DFT results

Task: estimate the RPBE result for interstitial C at the asymmetric 70° grain boundary (10 -6 -4 1)/(8 -6 -2 -9) in hcp Ru (site ranked 59 of 94 from the most stable by a learned potential, 0.99 solute atoms per nm²) (remark: not checked against measurements).
Answer: segregation energy relative to the most stable bulk Ru site (negative = bound) -0.06 eV